Task: estimate the DFT-r2SCAN result for MnHfAs(101) in Pnma.
Answer: work function Φ 3.8 eV

Task: estimate the DFT-r2SCAN result for TiSc3O6 in P2_1/m.
Answer: shear modulus 67 GPa and Young's modulus 179 GPa

Q: What does DFT-r2SCAN give for AlSe in R3m?
A: The interband spacing to the next-higher band at the electron band edge is 1.38 eV, the smallest energy separation to the next band among states near the valence band maximum is 1.26 eV, the smallest principal effective mass of holes is 0.27 mₑ, the largest principal effective mass of holes is 4.17 mₑ, the magnitude of the exchange splitting of the valence band edge is 0.00 eV and the energy separation between the highest and second-highest valence bands at the VBM k-point is 1.40 eV.

Task: estimate the DFT-r2SCAN result for AgNiSc2(103) in P4/mmm (NSP calculation).
Answer: work function Φ 3.4 eV

Q: What does r2SCAN+rVV10 give for InCd2AgSe2S2 in Cm?
A: The ρ is 5.29 g/cm^3, the energy relative to the most stable decomposition products is 47 meV atom⁻¹ and the energy of cohesion is 3.11 eV/atom.

Task: estimate the DFT-r2SCAN result for the (11-24) surface of NdPdAs in P63/mmc.
Answer: work function Φ 3.4 eV

Q: What does DFT-PBEsol give for V3Si2(221) in P4/mbm?
A: The surface energy per unit area is 2.4 J m⁻².

Q: What does HSE06 with spin-orbit coupling where it matters, averaged at 300 K, over all directions give for Pb2S5 in P1?
A: The ⟨m_h*⟩ (HSE06) is 0.56 mₑ.

Task: estimate the DFT-r2SCAN result for LiSr2Ge3 in Pnnm.
Answer: ρ 4.38 g/cm^3, energy relative to the most stable decomposition products 0 meV atom⁻¹, energy of cohesion 3.45 eV/atom and total density of states (TDOS) at E_F 0.18 per eV per atom

Task: estimate the DFT-r2SCAN result for the (112) surface of ThFe2SiC in Cmcm.
Answer: surface energy per unit area 1.6 J m⁻²

Q: What does DFT-r2SCAN give for TiSc2O5 in Cmc2_1?
A: The formation energy from the elements is -3.7 eV/atom.

Task: estimate the r2SCAN+rVV10 result for the (101) surface of Sc2Nb3Si3 in Amm2.
Answer: surface energy per unit area 2.2 J m⁻²

Q: What does PBE0 give for PdMg4Ca7O12 in P3m1?
A: The formation energy from the elements is -2.6 eV/atom.

Task: estimate the RPA, on RPBE's structures result for A15 triniobium tin(001) in Pm-3n (sites: 2).
Answer: CO adsorption energy E_ads calculated within the random-phase approximation (RPA) -2.85 eV

Task: estimate the DFT-r2SCAN result for ZrPt4Ga6 in P-6m2.
Answer: ρ 11.83 g/cm^3, energy relative to the most stable decomposition products 115 meV atom⁻¹, energy of cohesion 4.79 eV/atom and total density of states (TDOS) at E_F 0.28 per eV per atom

Task: estimate the DFT-r2SCAN result for In3CsO5(101) in Pnma.
Answer: energy of adsorption of H2O at a metal or metalloid ion site -1.19 eV, energy of adsorption of CO at a metal or metalloid ion site -0.26 eV and adsorption energy difference (CO minus H2O) at a metal or metalloid cation site 0.93 eV

Task: estimate the DFT-r2SCAN result for K3SbO4 in P2/c.
Answer: magnetic moment 0.0 μB/atom

Q: What does DFT-r2SCAN give for Mn4NdSi2(100) in P4_2/mnm?
A: The work function Φ is 4.5 eV.

Task: estimate the RPBE result for AlCu3 in Pmmn (remark: +0.07 eV on another face).
Answer: RPBE ΔE_ads(*O) 0.29 eV

Q: What does DFT-r2SCAN give for Zr5Ge4 in P4_12_12?
A: The ρ is 7.13 g/cm^3, the energy relative to the most stable decomposition products is -36 meV atom⁻¹, the energy of cohesion is 5.81 eV/atom and the total density of states (TDOS) at E_F is 0.57 per eV per atom.

Q: What does DFT-r2SCAN give for ZnPtSb in F-43m?
A: The bulk modulus B_0 is 122 GPa.

Task: estimate the RPBE result for Zn3Co6Fe(100) in P2_1/m (remark: on (100), C next to Co, O to Co and Zn).
Answer: dissociation barrier of adsorbed CO2 (RPBE) 1.13 eV, E_a(CO2(g) dissociative adsorption, RPBE) 0.349 eV, dissociative chemisorption energy of CO2 with fragments on neighbouring sites at the RPBE level -0.97 eV and E_TS for CO2 dissociation in RPBE 0.35 eV

Q: What does DFT-r2SCAN give for LaZn3Si in I4mm?
A: The magnetic moment is 0.0 μB/atom.

Q: What does DFT-r2SCAN give for Na2U2O7 in C2/m?
A: The ρ is 6.57 g/cm^3, the energy relative to the most stable decomposition products is -43 meV atom⁻¹ and the energy of cohesion is 6.02 eV/atom.
In experiments on Na2U2O7 (clarkeite, R-3m), the density is 6.39 g/cm³.

Task: estimate the G₀W₀@r2SCAN (with r2SCAN's spin-orbit coupling added) result for Bi2TiO5 in Cmc21.
Answer: computed minimum direct band gap (G0W0+SOC) 4.07 eV and computed G0W0+SOC direct–fundamental gap difference 0.21 eV

Q: What does DFT-r2SCAN give for a neutral palladium vacancy (VPd) in GaPd2LaSi in P4/nmm (palladium chemical potential at its upper limit)?
A: The formation enthalpy is 2.1 eV.

Q: What does DFT-r2SCAN give for Hf4DyN6 in Cmcm (remark: 4f moments left out)?
A: The magnetic moment is 0.0 μB/atom.

Q: What does DFT-r2SCAN give for Zr3Ge(120) in P4_2/n?
A: The surface energy per unit area is 1.8 J m⁻².

Q: What does r2SCAN+rVV10 give for potassium chromite in P6_3/mmc?
A: The ρ is 4.34 g/cm^3, the energy relative to the most stable decomposition products is -71 meV atom⁻¹ and the energy of cohesion is 4.80 eV/atom.

Q: What does r2SCAN0 give for WY7Si8O28 in P1?
A: The cell volume per atom is 13 A^3/atom.

Q: What does DFT-r2SCAN give for Cu2InAlS4 in I-4?
A: The formation energy from the elements is -0.8 eV/atom.

Task: estimate the r2SCAN+rVV10 result for AlHgI4(111) in P-1.
Answer: surface energy per unit area 0.2 J m⁻²